DFT results

At the DD-PBE0 on HSE06 geometries level, Cl replacing O paired with a missing O atom in baddeleyite (ZrO₂) (charge +2, spin 1/2, on the O site with 3 Zr at a mean 2.09 Å and the O site with 3 Zr at a mean 2.09 Å, about C1 symmetry, nucleus: Zr with 6 O at 2.05 to 2.27 Å, with the most spin) (remark: hardly checked against measurements for such a metal; the orbital term is left out, and may be large; the isotropic part lacks core polarization) shows a Zr-91 spin-dipolar hyperfine constant A_dip (A∥ = A_iso + 2A_dip) of -12.7 MHz.